sulvanite Cu3NbS4 [P-43m], temperature: 600, bands: hse06, carriers: electrons, doping: 21
functional: strained cells' levels (r²SCAN, without spin-orbit coupling)
electron deformation potential: 2.5 eV

Rb2CaBiI [P4/nmm], temperature: 300, bands: hse06, carriers: electrons, doping: 19
functional: strained cells' levels (r²SCAN, without spin-orbit coupling)
electron deformation potential: 1.1 eV

BaAgTeBr [P4/nmm], temperature: 300, bands: hse06, carriers: electrons, doping: 19
functional: strained cells' levels (r²SCAN, without spin-orbit coupling)
electron deformation potential: 2.2 eV